Computed values

Within HSE06 ΔSCF on r²SCAN geometries, substitutional Au on the Mg site (AuMg) in rocksalt magnesium monoxide (charge -1, atom: Mg with 6 O at 1.93 to 2.12 Å, 4.3 Å from the defect) (remark: such values missed their lab check, which had only other elements; the frozen core may make Mg's shifts 10 to 20% too large) is found to have a Mg 2p BE shift vs. pristine crystal of -0.74 eV.

The Mg-S pair (MgHf–SO) in monoclinic hafnium(IV) oxide (#14) (charge -2, on the O site with 3 Hf at 2.04 to 2.14 Å, atom: Mg with 5 O at 1.96 to 2.40 Å and 1 S at 2.32 Å, part of the defect) was studied in PBEsol ΔSCF on r²SCAN geometries (remark: such values missed their lab check, which had only other elements; the frozen core may make Mg's shifts 10 to 20% too large), where its ΔE$_B$(Mg 2p) relative to Mg_Hf (q = -2) equals -0.52 eV.

Within r²SCAN ΔSCF, the Mg-W pair (MgIn–WIn) in c-diindium trioxide (charge +2, on the In site with 6 O at 2.18 Å and the In site with 6 O at 2.13 to 2.23 Å, atom: Mg with 6 O at 2.04 to 2.51 Å, part of the defect) (remark: such values missed their lab check, which had only other elements; the frozen core may make Mg's shifts 10 to 20% too large) is found to have a ΔE$_B$(Mg 2p) relative to Mg_In (q = -1) of 1.30 eV, a Mg 2p initial-state CLS vs. Mg_In (q = -1) of 1.29 eV and a final-state contribution to the Mg 2p core-level shift relative to Mg on the In site in charge state -1 of 0.01 eV.

Within r²SCAN ΔSCF, the Mg-vacancy pair (MgB–VN) in cubic boron nitride (charge -2, atom: Mg with 3 N at 1.90 Å and 3 B at 2.03 to 2.32 Å, part of the defect) (remark: such values missed their lab check, which had only other elements; the ground state's spin is unsure; the frozen core may make Mg's shifts 10 to 20% too large) is found to have a ΔE$_B$(Mg 2p) relative to Mg_B (q = -1) of 0.26 eV, a Mg 2p initial-state CLS vs. Mg_B (q = -1) of 0.36 eV and a final-state contribution to the Mg 2p core-level shift relative to Mg on the B site in charge state -1 of -0.10 eV.

La on Al's site next to Mg on Al's site in alpha-Al2O3 (R-3c) (charge -1, atom: Mg with 6 O at 1.91 to 2.14 Å, part of the defect) was studied in HSE06 ΔSCF on r²SCAN geometries (remark: such values missed their lab check, which had only other elements; the frozen core may make Mg's shifts 10 to 20% too large), where its ΔE$_B$(Mg 2p) relative to Mg_Al (q = -1) equals 0.12 eV.